Simulation summary

Task: estimate the PBEsol result for Si: silicon with 2 Si added, in charge state +2, structure 4d6a33.
Answer: ΔE vs. initial structure -0.98 eV